{"compound": "Sr₃ZnPtO₆", "space_group": "R3̄c", "method": "r²SCAN", "mean linear CTE at room temperature [ppm/K]": 13.6, "mean CLTE, 300 K to 1000 K [ppm/K]": 14.8, "fully quasi-harmonic thermal expansion coefficient at room temperature [ppm/K]": 14.8, "Grüneisen parameter γ at room temperature": 1.91, "isochoric temperature derivative of pressure at room temperature [MPa/K]": 4.8, "zero-point lattice expansion ΔV/V [% of volume]": 0.75}